- OH-terminated amorphous SiO2 (4.1 OH/nm²), reaction O-H* + O-GeCl3* → (O)2GeCl2* + HCl (later ligand exchange; following O-H* + GeCl4 → O-GeCl3* + HCl; the grafted Ge is bonded to one O of the surface), 1.45 nm² supercell: transition-state theory on RPBE//r2SCAN+rVV10 (remark: r2SCAN+rVV10 missed its lab check on barriers; a higher saddle may lie on the way; one patch of a glass that a learned potential made) log10 k (k in s⁻¹) at 100 °C 0.5, log10 k (k in s⁻¹) at 200 °C 3.0, log10 k (k in s⁻¹) at 300 °C 4.6, log10 k (k in s⁻¹) at 400 °C 5.7
- SH/H-terminated Ge(100)-(2×1), one SH and one H per dimer, with the SH groups all on one side of the row, etch step (*Ge)2(*GeH)Ge(SH) + HF(g) + HF(g) → (*Ge)2(*GeH)GeF + HF(g) + H2S(g) (HF replacing SH, with a second HF as the proton's relay), at the site Ge, initially S at 2.26 Å and Ge at 2.45, 2.46, 2.50 Å, surface cell of 1.28 nm²: transition-state theory on HSE06-D3(BJ)//r2SCAN+rVV10 (remark: r2SCAN+rVV10 missed its lab check on barriers; the products lie above the transition state) log10 of the rate constant (s⁻¹) from the adsorbed state at 25 °C -4.3, log10 of the rate constant (s⁻¹) from the adsorbed state at 250 °C 2.7, log10 of the rate constant (s⁻¹) from the adsorbed state at 600 °C 6.5